Simulation summary

- Ag2HgSnSTe3 [Cm, no. 8]: LDA bulk elastic modulus 51 GPa